r2SCAN run on SiC (space group P63mc, hexagonal), F interstitial at the Si-core 30° basal Shockley partial dislocation, 4H polytype, Burgers vector 1/3⟨1-100⟩, line along ⟨11-20⟩, glide plane (0001), core structure: glide set, with its core atoms paired along the line, one defect per 12.3 Å of line finished: dNN(F), bulk, q = -1 = 1.86 angstrom, net charge on the fluorine atom from Löwdin population analysis, for the bulk defect with total charge -1 = -0.44 e